Computed values

* TiSi2O6 (space group C2): rigid-ion Morse (force field) mean atomic volume 14.4 Å³ per atom
* UBi2O6 (space group P-3m1), (0001) plane strained biaxially by +1%: DFT (PBEsol) (remark: without LO-TO splitting) highest optical phonon frequency at Γ 636 1/cm